First-principles data

Calculations on the (100) facet of Co$_{2}$Zn$_{2}$Ga (space group P4/mbm, #127) (slab thickness = 11.8 Å) with DFT (PBEsol) yield a surface energy γ of 2.0 J/m².
With r2SCAN+D3(BJ), we obtain for a sheet of ordered ReSe0.5Te1.5 (space group P-1) (2-layer slab) an electron affinity χ of 4.0 eV.